Simulation summary

At the r2SCAN+rVV10 level, polar orthorhombic ZrO2 (space group 29) with cation-site In at 6.25% and compensating O vacancies on 1.56% of the O sublattice (stress-free, one quasi-random Zr30In2O63 cell, uniform polarization reversal through the tetragonal structure) (remark: not checked against measurements) shows a ΔEsw (switching barrier) of 30.0 meV per formula unit, an energy of the polarization-reversed state with respect to the starting state, for a fixed dopant arrangement of 0.7 meV per formula unit and a spontaneous polarization Ps (half the switched charge along c) of 49.5 μC/cm2.
At the PBEsol + Landauer transport level, the bcc Mo Σ9 (114)[1-10] symmetrical tilt grain boundary containing F (interstitial, 1.19 solute atoms per nm²) (remark: the same calculation in r2SCAN missed its lab check on pure metals' clean boundaries) shows a solute contribution to the specific grain boundary resistance of 0.054 fΩ m², a specific resistance (resistance × area) of 0.895 fΩ m², an electron reflection coefficient R (mean) of 53.2 % and an area-normalised Landauer conductance, G/A of 0.5942 ×10¹⁵ S/m².
According to r2SCAN+rVV10, one Cl2 molecule on free-standing monolayer h-BN with a triangular nine-atom hole (six B and three N) whose 9 rim atoms each carry one H (remark: r2SCAN+rVV10 missed its lab check on the few such cases measured; the gas may also react with the sheet) has an E(physisorbed system) − E(clean surface) − E(free adsorbate) of -0.380 eV.
At the HSE06 on r2SCAN geometries level, an In atom (bonded to 4 O; to 5 O without the defect; 2.54 Å from the defect) at an O vacancy holding one H (charge +1; as H on metal; the missing O was bonded to 2 In and 2 Zn; nearest metals Zn at 2.0 Å, In at 2.3 Å, Zn at 2.4 Å, In at 2.5 Å and Zn at 2.9 Å) in amorphous phase of In-Ga-Zn-O with 5:1:6 cation stoichiometry (remark: such values missed their lab check, which had only other elements; a learned potential made the glass) shows a nuclear quadrupole interaction constant C_Q(¹¹⁵In) of 373 MHz.